Calculated properties

Ta2MoCN2 (Amm2); SevenNet-l3i5 (machine-learned potential) (remark: without LO-TO splitting); highest-frequency Γ mode without LO–TO splitting: 666 cm^-1
InScN₂ (#156); PET-OMAD-S (machine-learned potential) (remark: without LO-TO splitting); highest-frequency Γ mode without LO–TO splitting: 574 cm^-1
CdHgSTe (P3m1); Stillinger-Weber (force field) (remark: without LO-TO splitting); highest-frequency Γ mode without LO–TO splitting: 347 cm^-1
SrBaF₄ (#166); DFT-PBE (remark: without LO-TO splitting); highest-frequency Γ mode without LO–TO splitting: 290 cm^-1